{"compound": "Bi2O2Se", "space_group": "I4/mmm", "system": "Te substituting for Se, 7.69% Te", "method": "HISS+SOC", "remark": "doubtful: the step to a band edge, which was taken from another method's bands, may not hold here", "calculated largest energy gap near the Fermi level [eV]": 1.063, "calculated E_LUMO − E_HOMO [eV]": 1.063}
{"compound": "Y4CoPd", "space_group": "C2/c", "system": "(110) surface, 12.7 Å film", "method": "HSE06", "density of electronic states g(E) within roughly 0.2 eV on either side of the Fermi level [states/eV per atom]": 0.831}
{"compound": "tetragonal PtCoFe6", "space_group": "P4/mmm", "method": "PET-OMat-S (machine-learned potential)", "C44 [GPa]": 108.5, "Poisson's ratio νH in the Hill approximation": 0.312}
{"compound": "monoclinic Sn2Ni2ScLa", "space_group": "C2/m", "system": "neutral Sc-site vacancy, 24-atom simulation cell", "method": "r2SCAN", "density of electronic states g(E) within roughly 0.4 eV on either side of the Fermi level [states/eV per atom]": 0.668}